Crystal	Symmetry	Functional	Remark	Mixing enthalpy with respect to R-3 YAlO3 and R-3 YScO3 [meV per atom]
AlScY2O6	R3	LDA	doubtful: it includes the strain energy of another functional's geometry	12.54